Calculated properties

formula & case & method & remark & quadrupole coupling C_Q of ¹¹⁵In [MHz] \\
\hline
a-InGaZnO$_{4}$ (low density, 5.24 g/cc) & In atom (bonded to 5 O and 1 H; to 6 O without the defect; 2.14 Å from the defect) at an O vacancy holding two H (charge 0; as two H on metals; the missing O was bonded to 2 In and 2 Zn; nearest metals In at 1.9 Å, In at 2.2 Å, Zn at 2.3 Å, Zn at 2.3 Å and Ga at 3.4 Å) & HSE06 on r2SCAN geometries & such values missed their lab check, which had only other elements; a learned potential made the glass & -257 \\